First-principles data

- Ba4IrSe in C2/m: r2SCAN+rVV10 resistivity times mean free path along worst axis 111 ×10⁻¹⁶ Ω m²
- Mn₅Ru₆Ga in Cmmm: r2SCAN meta-GGA resistivity times mean free path along worst axis 14.1 ×10⁻¹⁶ Ω m², spin polarisation of current 34 %
- ZrPd₁₅In₄ in P4/mmm: r2SCAN meta-GGA resistivity times mean free path along worst axis 32.5 ×10⁻¹⁶ Ω m²
- MgAg3 in I4/mmm: r2SCAN meta-GGA resistivity times mean free path along worst axis 9.32 ×10⁻¹⁶ Ω m²
- Ti₃ZnAl in Cmcm: r2SCAN meta-GGA resistivity times mean free path along worst axis 70.0 ×10⁻¹⁶ Ω m²
- Sc₃Pd₂PtGa₃ in P-62m: r2SCAN meta-GGA resistivity times mean free path along worst axis 18.5 ×10⁻¹⁶ Ω m²
- TiNbSnC in P6₃mc: r2SCAN meta-GGA resistivity times mean free path along worst axis 29.9 ×10⁻¹⁶ Ω m²
- Y₃Pd₄Ga₂ in C2/m: r2SCAN meta-GGA resistivity times mean free path along worst axis 31.3 ×10⁻¹⁶ Ω m²
- Hf₅AuSb₃ in P6₃/mcm: r2SCAN meta-GGA resistivity times mean free path along worst axis 35.1 ×10⁻¹⁶ Ω m²
- Mg₂AlSi₂ in P4/mbm: r2SCAN meta-GGA resistivity times mean free path along worst axis 15.4 ×10⁻¹⁶ Ω m²
- CuAg₄ in I4/mmm: r2SCAN meta-GGA resistivity times mean free path along worst axis 9.29 ×10⁻¹⁶ Ω m²
- ZrZn₁₆ in Cmcm: r2SCAN meta-GGA resistivity times mean free path along worst axis 29.2 ×10⁻¹⁶ Ω m²
- Ca₃Zr₂NbN₆ in C2/m: r2SCAN meta-GGA resistivity times mean free path along worst axis 26.3 ×10⁻¹⁶ Ω m²
- Sc₆AsSe₃S₂ in C2/m: r2SCAN meta-GGA resistivity times mean free path along worst axis 30.0 ×10⁻¹⁶ Ω m²
- Sr2Pt4InGa3 in P-4m2: r2SCAN meta-GGA resistivity times mean free path along worst axis 31.2 ×10⁻¹⁶ Ω m²
- Zr5SiSb2 in I4/mcm: r2SCAN meta-GGA resistivity times mean free path along worst axis 31.1 ×10⁻¹⁶ Ω m²
- Sc₂CuAuC in P4/mmm: r2SCAN meta-GGA resistivity times mean free path along worst axis 11.7 ×10⁻¹⁶ Ω m²
- Ce2Cr2Si2C in C2/m: r2SCAN meta-GGA resistivity times mean free path along worst axis 67.5 ×10⁻¹⁶ Ω m²
- Nb₂Fe₃Pt₄ in C2/m: r2SCAN meta-GGA resistivity times mean free path along worst axis 20.9 ×10⁻¹⁶ Ω m², spin polarisation of current -4 %
- FeGe in Pnma: r2SCAN meta-GGA resistivity times mean free path along worst axis 24.0 ×10⁻¹⁶ Ω m², spin polarisation of current 82 %
- SrYAu₂Ga₄ in Amm2: r2SCAN meta-GGA resistivity times mean free path along worst axis 28.3 ×10⁻¹⁶ Ω m²
- Ba3Rh2In3 in Cmcm: r2SCAN meta-GGA resistivity times mean free path along worst axis 58.0 ×10⁻¹⁶ Ω m²
- EuCdBi2 in I4/mmm: r2SCAN+rVV10 resistivity times mean free path along worst axis 103 ×10⁻¹⁶ Ω m²
- Sr₂Ir₄InGa₃ in P-4m2: r2SCAN meta-GGA resistivity times mean free path along worst axis 45.8 ×10⁻¹⁶ Ω m²
- La₄GeTeSe₂ in P2/m: r2SCAN+rVV10 resistivity times mean free path along worst axis 28.8 ×10⁻¹⁶ Ω m²
- MoNiPd4 in P2/m: r2SCAN meta-GGA resistivity times mean free path along worst axis 21.2 ×10⁻¹⁶ Ω m²
- LaMg₂Ni in Cmcm: r2SCAN meta-GGA resistivity times mean free path along worst axis 35.4 ×10⁻¹⁶ Ω m²
- VNiRuIr in Pmmm: r2SCAN meta-GGA resistivity times mean free path along worst axis 12.4 ×10⁻¹⁶ Ω m²
- Ca₂Al₅ in C2/m: r2SCAN meta-GGA resistivity times mean free path along worst axis 30.1 ×10⁻¹⁶ Ω m²
- ZrTi2Ir2In3 in Amm2: r2SCAN meta-GGA resistivity times mean free path along worst axis 61.1 ×10⁻¹⁶ Ω m²
- CaZn₁₀Ga₂ in Fmmm: r2SCAN meta-GGA resistivity times mean free path along worst axis 19.0 ×10⁻¹⁶ Ω m²
- FePd₈Al₂ in C2/m: r2SCAN meta-GGA resistivity times mean free path along worst axis 15.8 ×10⁻¹⁶ Ω m², spin polarisation of current 48 %